We ran r2SCAN meta-GGA on cubic AlCoFeZr (F-43m) and found that its mean Bader charge (Zr) is 1.33 e, its mean Bader charge (Fe) is -1.13 e, its mean Bader charge (Co) is -1.30 e and its mean Bader charge (Al) is 1.11 e.
When tetragonal In2GeTe4 (I-42m) is calculated with r2SCAN+rVV10, the mean Bader charge (In) is 0.81 e, the mean Bader charge (Ge) is 0.42 e and the mean Bader charge (Te) is -0.51 e.